crystal  space group  method  remark  result
K2Bi3Pb intermetallic  R-3m  PET-OMat-S (machine-learned potential)  doubtful: the cell and its end members may not have kept one structure  ΔH_mix relative to KBi2 (Fd-3m) and KPb2 (Fd-3m) -19.65 meV atom⁻¹
ordered Sn0.25Si0.75  Pmma  LDA  -  density of states within about 0.2 eV of the Fermi energy 0.106 states/eV per atom